Calculated properties

We ran SG4 on Ga3 Sr2 in Fdd2, no. 43 and found that its density of states N(E) averaged over approximately E_F ± 0.2 eV is 0.577 states/eV per atom.